VPt14Zn (P4/mmm) / PBEsol / D(E) averaged from about 0.4 eV below to about 0.4 eV above E$_F$ 1.095 states/eV per atom
YPd (P21/m) / MS0 / D(E) averaged from about 0.4 eV below to about 0.4 eV above E$_F$ 0.630 states/eV per atom
PtPd$_4$Cu$_3$ (No. 51) / r2SCAN+SOC / D(E) averaged from about 0.4 eV below to about 0.4 eV above E$_F$ 0.835 states/eV per atom
InAlS2 (C2/m), Cl substituting for S (2-fold site), 1 in 16 / PBEsol / D(E) averaged from about 0.4 eV below to about 0.4 eV above E$_F$ 0.055 states/eV per atom
Rh5Co8Ni3 (P3m1), Fe substituting for Co (site 4 of 8), 12.5% Fe / PBEsol / D(E) averaged from about 0.4 eV below to about 0.4 eV above E$_F$ 1.212 states/eV per atom / spin polarization ratio near the Fermi energy -21.03 % / total spin magnetic moment of the cell 17.42 Bohr magnetons / largest on-site spin moment 2.476 Bohr magnetons
Mg$_4$IrRhSn$_2$ (No. 187) / BEEF-vdW / D(E) averaged from about 0.4 eV below to about 0.4 eV above E$_F$ 0.389 states/eV per atom
Nb$_5$Se$_2$ (No. 139) / rVV10 / D(E) averaged from about 0.4 eV below to about 0.4 eV above E$_F$ 0.764 states/eV per atom
Sc$_4$S$_3$ (No. 65), neutral sulfur monovacancy ($\mathrm{V_{S}}$) (site 1 of 2), 28-atom cell / r2SCAN / D(E) averaged from about 0.4 eV below to about 0.4 eV above E$_F$ 0.601 states/eV per atom
V$_2$WB$_6$ (No. 191), titanium replacing vanadium ($\mathrm{Ti_{V}}$), 1 in 6 / r2SCAN / D(E) averaged from about 0.4 eV below to about 0.4 eV above E$_F$ 0.394 states/eV per atom
Mg$_2$PtGaO$_6$ (No. 146) / HSEsol+SOC / D(E) averaged from about 0.4 eV below to about 0.4 eV above E$_F$ 0.257 states/eV per atom
MnFe5Co6 (Immm), neutral Mn-on-Co antisite (next to 6 Fe and 2 Mn), 24-atom cell / HSEsol / D(E) averaged from about 0.4 eV below to about 0.4 eV above E$_F$ 0.187 states/eV per atom / spin polarization ratio near the Fermi energy 30.55 % / total spin magnetic moment of the cell 61.97 Bohr magnetons / largest on-site spin moment 3.900 Bohr magnetons
L10 VIr (No. 123), tungsten replacing vanadium ($\mathrm{W_{V}}$), 1 in 16 / r2SCAN / D(E) averaged from about 0.4 eV below to about 0.4 eV above E$_F$ 0.972 states/eV per atom